DFT results

When BH2 adsorbed on Ru(10-15) precovered with 2.4 Me-amd per nm² (1.69 nm² cell, Me-amd: N,N'-dimethylacetamidinate) is calculated with r2SCAN+rVV10//rev-vdW-DF2 (remark: the same calculation in rev-vdW-DF2 missed its lab check on clean surfaces; the clean surface's cell may differ in width), the change in adsorption energy relative to the clean surface (positive = weaker binding) is 0.25 eV.
When CH₃ coadsorbed with EtCp on Rh(211) (EtCp preadsorbed at 1.7 nm⁻²) (1.78 nm² cell) is calculated with r2SCAN+rVV10//rev-vdW-DF2 (remark: the same calculation in rev-vdW-DF2 missed its lab check on clean surfaces; the slab's lower magnetic state isn't used; the clean surface's cell may differ in width), the change in adsorption energy relative to the clean surface (positive = weaker binding) is 0.03 eV.
We ran optB88-vdW//rev-vdW-DF2 on HCO adsorbed on (321)-oriented molybdenum after prior adsorption of 2.4 C₅H₅ groups per nm² (1.67 nm² cell) (remark: the same calculation in rev-vdW-DF2 missed its lab check on clean surfaces; the layer rearranges into a lower form than its reference; the clean surface's cell may differ in width) and found that its change in adsorption energy relative to the clean surface (positive = weaker binding) is 0.11 eV.